First-principles data

KSb(PO4)2 (R-3), neutral K vacancy, K-rich by r²SCAN -> unrelaxed E_form 6.95 eV, total magnetic moment change ΔM 1 μ_B
Heusler YAg2In, neutral vacant Y site, Y-rich by r²SCAN -> unrelaxed E_form 2.88 eV, total magnetic moment change ΔM 0.0 μ_B
C1 N3 Ti4 (P2/c, monoclinic), neutral vacant C site, C-rich by r²SCAN -> unrelaxed E_form 1.98 eV, total magnetic moment change ΔM 0.0 μ_B
titanium vanadium nitride (Ti7VN8) (Fm-3m, cubic), neutral vacant Ti site, site 4a at 0 0 0, Ti-rich by r²SCAN -> unrelaxed E_form 3.89 eV, total magnetic moment change ΔM 1.2 μ_B
ZrRh3B (Pm-3m), neutral Rh vacancy, Rh-rich by r²SCAN -> unrelaxed E_form 2.63 eV, total magnetic moment change ΔM 0.0 μ_B
barium phosphide (Ba4P3) (Pbam, orthorhombic), neutral vacant P site, site 4f at 0 0.5 0.1, P-rich by r²SCAN+rVV10 -> unrelaxed E_form 2.64 eV, total magnetic moment change ΔM 1 μ_B
LaAgTiO4 (P4/nmm), neutral O vacancy, site 2c at 0.25 0.25 0.9, O-rich by r²SCAN -> unrelaxed E_form 4.28 eV, total magnetic moment change ΔM 0.0 μ_B
yttrium ruthenium silicide (Y3Ru4Si12) (Cmce, orthorhombic), neutral vacant Y site, site 4a at 0 0 0, Y-rich by r²SCAN -> unrelaxed E_form 3.93 eV, total magnetic moment change ΔM 0.0 μ_B